Calculated properties

According to LDA, magnesium cadmium sulfide (MgCdS2) (R-3m, no. 166) has a lowest optical-branch frequency at the BZ center (negative for an imaginary mode) of 63.32 cm^-1.

According to HSE06, pyrite PtN2 (+1.5% uniaxial deformation along [001]) has a calculated band gap of 2.28 eV.